Computed values

- TaFe4Sn (F-43m): r²SCAN interband ε2 (3 eV) 18, interband ε2 (5 eV) 8.7
- RuMo2S4 (P-1): r²SCAN nearest neighbours (Ru–S) 2.36 Å, nearest neighbours (Mo–S) 2.39 Å
- Cu2BeSiSe4 (I-42m): r²SCAN electron mass (in the ab plane) 0.31 m_e, electron mass (along c) 0.63 m_e
- AmSb5O12 (R-3m): r²SCAN mean Bader charge (Am) 2.21 e, mean Bader charge (Sb) 2.68 e, mean Bader charge (O) -1.30 e
- Y2MoMnSi2C (Cm): r²SCAN bulk modulus 117 GPa
- LaAcIn2Se4 (P2/m): r²SCAN+rVV10 electron mass (at 13° from a) 0.67 m_e, electron mass (along b) 0.95 m_e, electron mass (at 13° from the normal to the ab plane) 1.5 m_e
- La3YFe4O12 (Pm): HSE theoretical least direct gap 3.64 eV
- Ca2MgInN (P4/mmm): r²SCAN (remark: metallic, and in good metals electrons carry most of the heat) bulk over shear modulus 1.45, longitudinal sound speed 5.56 km/s, transverse sound speed 3.33 km/s, mean sound speed 3.69 km/s, Debye temperature 395 K, minimum lattice thermal conductivity 0.88 W/(m K)
- In4Se5S (C2/m): r²SCAN+rVV10 absorption of a small sphere in water (400 to 700 nm) 4.7 μm²/μm³, absorption of a small sphere in water (700 to 1350 nm) 1.9 μm²/μm³
- Y2MgCo2 (P4/mbm): r²SCAN states at the Fermi level 0.65 per eV per atom
- Sr2InRhO5 (Cmc21): r²SCAN volume 13.9 Å³/atom
- YbB2O4Cl (P-1): r²SCAN shifted to the HSE06 gap onset of direct absorption at 1 per μm 3.03 eV, theoretical onset above band gap 0.01 eV, onset of direct absorption at 10 per μm 3.07 eV, direct absorption at 589 nm 0.00 per μm, efficiency of an ideal solar cell 0.5 μm thick by direct absorption 4.2 %